Within DFT-r2SCAN, Ga$_{Ge}$ (site 2 of 5) in Ge$_{5}$Si$_{3}$ (#156) (20% Ga) is found to have a theoretical energy separation between the highest filled and lowest empty states of 0.000 eV.
A slab model of the (110) surface of RuTi (about 9 Å thick, with Rh for the outermost Ru) was studied in DFT (LDA), where its mean density of states in a window of roughly ±0.2 eV centred on E$_{F}$ equals 0.645 states/eV per atom.
As$_{Ga}^{0}$ (next to 3 As and 1 P) in CuPt-ordered Ga$_{2}$PAs (#160) (28-atom cell) was studied in DFT-PBE, where its avg. 1NN radial relaxation around the defect (+ outward, − inward) equals 0.134 Å and its maximum host-atom displacement Δr$_{max}$ equals 0.229 Å.
Sr$_{2}$HfZrO$_{6}$ (#87) was studied in DFT-PBEsol (remark: without LO-TO splitting), where its maximum zone-center phonon frequency (no LO-TO splitting) equals 813 cm^-1.
Within DFT (LDA), a TaMoCN(11-20) slab (#187) (10.8 Å film) (remark: doubtful: it includes the strain energy of another functional's geometry) is found to have a specific surface energy of 1.7 J/m^2.
Within SevenNet-l3i5 (machine-learned potential), a La$_{2}$Cu$_{2}$Cd(100) slab (#65) (8.7 Å film) is found to have a specific surface energy of 0.6 J/m^2.
Within DFT-PBE, Ta$_{2}$Co (#140) is found to have a mean density of states in a window of roughly ±0.2 eV centred on E$_{F}$ of 0.891 states/eV per atom.
Within DFT-PBEsol, ThRhAl (#157) is found to have a mean density of states in a window of roughly ±0.4 eV centred on E$_{F}$ of 0.656 states/eV per atom.